hybrid DFT (HSE06) run on diamond cubic Si, complex of a substitutional C impurity and a substitutional Pt impurity (C_Si–Pt_Si), spin-polarized, total moment 0 μB at charge state 0 and 1 μB at charge state -1 finished: ΔQ (0/-1) = 1.41 amu^½ Å, maximum ionic displacement between the 0 and -1 charge states = 0.08 Å